Computed values

| Formula | Case | Method | Remark | 300 °C reverse rate constant per site at unit coverages, log10(k/s⁻¹) |
|---|---|---|---|---|
| the reaction Rh(acac)(cod)* → Rh(cyclo[CH2CH2CHCHCH2CHCHCH])(acac)* + H* on Rh(211) | acac: acetylacetonate, cod: 1,5-cyclooctadiene | harmonic transition-state theory on r2SCAN+rVV10//rev-vdW-DF2 | the same calculation in rev-vdW-DF2 missed its lab check on barriers; an adsorbate's ring lies on the surface, and has nearly left its metal; the slab's lower magnetic state isn't used | 1.8 |
| SiI$_3$N(C(CH$_3$)(NCH(CH$_3$)$_2$))(CH(CH$_3$)$_2$)* → iPr-amd* + SiI$_3$* on Ni/Si-terminated NiSi(010) (axes b < a < c) | iPr-amd: N,N'-diisopropylacetamidinate | harmonic transition-state theory on rev-vdW-DF2 | this method missed its lab check on barriers; an adsorbate has partly split; the surface itself rearranges; a lower path, on which other bonds change too, may exist; only an estimate, as no saddle converged; further bonds break past the saddle | -16.9 |
| reaction Ru(Me-amd)(CO)* → Ru(CO)* + Me-amd* on Ru(10-15) precovered with 11.8 O per nm² | 1.35 nm² cell, Me-amd: N,N'-dimethylacetamidinate | harmonic transition-state theory on r2SCAN+rVV10//rev-vdW-DF2 | the same calculation in rev-vdW-DF2 missed its lab check on clean surfaces' barriers; the layer rearranges into a higher form than its reference, and a lower one may exist; the saddle has no imaginary mode on a rigid slab; the search may have missed a lower arrangement of the layer; DFT didn't follow the whole path | -12.2 |
| CH$_3$CH$_2$OH* → CH$_3$CH$_2$O* + H* on Mo(110) precovered with 8.9 Cl/nm² | 1.12 nm² surface supercell | harmonic transition-state theory on r2SCAN+rVV10//rev-vdW-DF2 | the same calculation in rev-vdW-DF2 missed its lab check on clean surfaces' barriers; the layer rearranges into a higher form than its reference, and a lower one may exist | 1.0 |